{"formula": "CsCoCl3·2H2O", "sg": "#54", "xc": "r²SCAN+U", "average frequency weighted by the Cs partial VDOS [cm^-1]": 51, "average frequency weighted by the Co partial VDOS [cm^-1]": 164, "average frequency weighted by the O partial VDOS [cm^-1]": 399, "average frequency weighted by the H partial VDOS [cm^-1]": 1664, "average frequency weighted by the Cl partial VDOS [cm^-1]": 150}
{"formula": "Ca2Cu3O5", "sg": "Immm", "xc": "r2SCAN", "heat of formation [eV per atom]": -1.7}
{"formula": "Mn15O20Br6", "sg": "#225", "case": "T/K = 600", "xc": "r²SCAN+U", "remark": "These force constants put the top of the spectrum at 667 cm⁻¹, where frozen waves give 708, so the fit is doubtful", "lattice thermal conductivity [W/mK]": 2.9, "lattice contribution to thermal conductivity in the isotopically pure limit [W/mK]": 2.9, "lattice thermal conductivity at a grain size of 100 nm [W/mK]": 2.3, "lattice heat diffusivity [mm²/s]": 1.0, "isochoric volumetric heat capacity [MJ/(m³ K)]": 2.84, "anharmonic linewidth/frequency (heat-capacity-weighted, %)": 3.0}
{"formula": "N2H9InP2O8", "sg": "Fdd2", "xc": "r2SCAN", "heat of formation [eV per atom]": -1.4}